Calculated properties

RPBE//rev-vdW-DF2 predicts that the reaction cyclo[C(CH(CH3)2)CHCHC(CH3)(O)CHCH]* + O* → cyclo[C(CH(CH3)2)CHCC(CH3)(O)CHCH]* + OH* on Ru(10-15) (remark: a much lower path may exist) has an activation barrier from the separately adsorbed reactants of 2.09 eV. r2SCAN+rVV10//rev-vdW-DF2 gives the reaction MoCp2Cl2* + BH2* → MoCp2Cl* + BH2Cl* on Mo(110) (remark: the same calculation in rev-vdW-DF2 missed its lab check; the barrier may be far too high, as the path may not begin at the reactant's lowest pose) an activation barrier from the separately adsorbed reactants of 1.82 eV.